DFT results

| formula | symmetry | method | F_vib(50 K) [meV/atom] | F_vib(100 K) [meV/atom] | F_vib(200 K) [meV/atom] | F_vib(298 K) [meV/atom] | F_vib(600 K) [meV/atom] | F_vib(1000 K) [meV/atom] |
|---|---|---|---|---|---|---|---|---|
| AuGeAs | C2 | r²SCAN | 29 | 25 | 4 | -28 | -168 | -413 |
| orthorhombic ordered Sr0.25Ca0.75S | Cmmm | r²SCAN | 35 | 33 | 17 | -8 | -130 | -350 |